Simulation summary

When Pd3As2S8 [P-3m1, #164] is calculated with r2SCAN+rVV10, the slope of Eg versus pressure is -190 meV/GPa, the theoretical slope of Eg versus the natural logarithm of volume is 3.95 eV, the theoretical change in the smallest direct energy gap per unit volumetric strain is 3.71 eV and the incompressibility K is 20.8 GPa.
We ran r²SCAN on ScV6Ge6 [P6/mmm, #191] and found that its real part of the dielectric constant at a wavelength of 633 nm is 1.7 and its imaginary part of the dielectric function at 633 nm is 18.
When La2Rh2Sn [P4/mbm, #127] is calculated with r²SCAN, the Bader partial charge averaged over La sites is 1.37 e, the Bader partial charge averaged over Rh sites is -1.13 e and the Bader partial charge averaged over Sn sites is -0.47 e.
We ran r2SCAN+rVV10 on Na3LiU3Se8 [R-3m] and found that its effective mass of electrons is 6.40 mₑ.
We ran r²SCAN on AgSn(SO4)2 [R-3, #148] and found that its elastic constant C15 is -0.7 GPa.
We ran r²SCAN on Li3GaAl2O6 [C2/m, #12] and found that its effective mass of electrons is 0.55 mₑ.
When BaCaSn [Pnma, #62] is calculated with r²SCAN, the slope of Eg versus pressure is -30.8 meV/GPa, the theoretical slope of Eg versus the natural logarithm of volume is 0.91 eV, the theoretical change in the smallest direct energy gap per unit volumetric strain is 1.03 eV and the incompressibility K is 29.6 GPa.
We ran r²SCAN on PaMnAsO [P4/nmm, #129] and found that its theoretical VBM–CBM gap is 0.00 eV.
When VMoNi2 [P4/mmm, #123] is calculated with r²SCAN, the mean atomic volume is 12.2 A^3/atom.
When CuZn2Ta2O8 [C2/c, #15] is calculated with r²SCAN, the formation energy from the elements is -2.26 eV/atom.
We ran r²SCAN on hcp Y [P63/mmc, #194] and found that its CIE L* is 78, its CIELAB a* is 0.00, its colour coordinate b* is -1 and its colour coordinate C* (CIELAB) is 1.
When Gd3Mg2Au3In [Amm2, #38] is calculated with r²SCAN, the electronic density of states at the Fermi level N(EF) is 0.63 per eV per atom.
When Ta4CoAs [I422] is calculated with r²SCAN, the average Bader volume of Ta is 16.1 Å^3, the average Bader volume of Co is 14.2 Å^3 and the average Bader volume of As is 17.3 Å^3.
We ran r²SCAN on ZrPS [P4/nmm, #129] and found that its Zr-site Vzz is -1.42 ×10²¹ V/m², its electric field gradient asymmetry η at the zirconium nucleus is 0.00, its modulus of the zirconium nuclear quadrupole coupling e²Qq/h is 6.05 MHz, its highest Zr NQR frequency is 1.82 MHz, its P-site Vzz is -8.17 ×10²¹ V/m² and its electric field gradient asymmetry η at the phosphorus nucleus is 0.00.
We ran r2SCAN shifted to the HSE06 gap on MgTi2O5 [P21, #4] and found that its refractive index along the b axis at 589 nm is 2.10, its refractive index at 589 nm at 18° to the c axis is 2.15 and its principal refractive index at 589 nm (11° from a) is 2.19. Experiment gives MgTi2O5 (Cmcm) a refractive index of 2.19 (at 589 nm, middle principal value).
We ran r2SCAN+rVV10 on Rb3Ce2InSe6 [C2/m] and found that its theoretical VBM–CBM gap is 0.31 eV.
When Sc2In3NpSe6 [C2/m] is calculated with r2SCAN+rVV10, the unsigned on-site spin magnetic moment (Np, w/ SOC) is 3.52 μB.
We ran r²SCAN on LaNiCu [P-6m2] and found that its La-site Vzz is -3.32 ×10²¹ V/m², its electric field gradient asymmetry η at the lanthanum nucleus is 0.00, its modulus of the lanthanum nuclear quadrupole coupling e²Qq/h is 16.5 MHz, its highest La NQR frequency is 3.54 MHz, its Ni-site Vzz is 3.73 ×10²¹ V/m² and its electric field gradient asymmetry η at the nickel nucleus is 0.00.
We ran r²SCAN on MnPtAu6 [C2/m, #12] and found that its Bader partial charge averaged over Mn sites is 1.11 e, its Bader partial charge averaged over Pt sites is -0.15 e and its Bader partial charge averaged over Au sites is -0.16 e.
We ran r²SCAN on Fe5CoSi2 [P-4m2, #115] and found that its iron 3d density of states at the Fermi energy per eV per iron atom is 0.64, its cobalt 3d density of states at the Fermi energy per eV per cobalt atom is 0.52 and its silicon 3p density of states at the Fermi energy per eV per silicon atom is 0.21.
When Sb2Se3 [C2/m, #12] is calculated with r2SCAN+rVV10, the elastic constant C44 is 35.9 GPa, the elastic constant C55 is 16.7 GPa, the elastic constant C66 is 11.1 GPa, the elastic constant C15 is -7.6 GPa, the elastic constant C25 is 5.1 GPa and the elastic constant C35 is -3.6 GPa.
We ran r²SCAN on Zr4InPN2 [P-6m2, #187] and found that its 400–700 nm absorption cross section per volume of a sphere in water in the small-particle limit is 14 μm²/μm³ and its 700–1350 nm absorption cross section per volume of a sphere in water in the small-particle limit is 4.8 μm²/μm³.
When Nb3Cl8 [P-3m1, #164] is calculated with r2SCAN+rVV10, the effective mass of electrons is 6.80 mₑ.
When VNi2Cu [P4/mmm, #123] is calculated with r²SCAN, the net magnetization is 0.05 μB per atom.
When ordered Ga0.5Al0.5Te0.5S0.5 [P3m1, #156] is calculated with r2SCAN shifted to the HSE06 gap + spin-orbit coupling, the real part of the refractive index at 589 nm with the electric field perpendicular to c is 3.01 and the real part of the refractive index for E ∥ c at 589 nm is 2.88.
We ran r²SCAN on Au6GaBi [P4/mmm, #123] and found that its DOS(EF) (with SOC) is 0.31 per eV per atom.
When Y3ZrZn4 [P4/mmm, #123] is calculated with r²SCAN, the rigidity modulus is 37.1 GPa, the modulus of elasticity is 95.3 GPa, the Poisson coefficient is 0.29, the mass per unit volume is 5.99 g/cc, the incompressibility K is 74.0 GPa and the universal anisotropy is 1.1.
We ran r2SCAN+U+rVV10 on K3Cu2PdBr9 [P-3m1, #164] and found that its electronic density of states at the Fermi level N(EF) is 0.24 per eV per atom.
When La3MgPd8 [R3m, #160] is calculated with r²SCAN, the number of electrons in occupied 5d states per La atom is 2.2, the barycentre of the filled part of the La 5d band referenced to the Fermi energy is -2.81 eV, the number of electrons in occupied 4f states per La atom is 0.2, the barycentre of the filled part of the La 4f band referenced to the Fermi energy is -2.40 eV, the number of electrons in occupied 4d states per Pd atom is 9.3 and the barycentre of the filled part of the Pd 4d band referenced to the Fermi energy is -3.05 eV.
We ran r2SCAN+rVV10 shifted to the HSE06 gap on C17H12O4 [P-1, #2] and found that its long-wavelength index of refraction is 1.84, its ε∞ is 3.40, its refractive index at 589 nm is 1.93, its birefringence Δn at long wavelengths is 0.481, its birefringence (λ = 589 nm) is 0.585 and its Abbe number Vd is 12.
We ran r2SCAN+rVV10 shifted to the HSE06 gap on C10H12S4 [P-1, #2] and found that its theoretical absorption threshold measured from the band-gap energy is 0.20 eV, its direct absorption onset at α = 10 μm⁻¹ is 3.33 eV, its linear absorption coefficient (direct transitions, 589 nm) is 0.00 per μm and its ideal solar cell efficiency η (thickness L = 0.5 μm, direct absorption) is 8.1 %.
We ran r²SCAN on SrPd9As2 [I41/amd, #141] and found that its electronic density of states at the Fermi level N(EF) is 0.45 per eV per atom.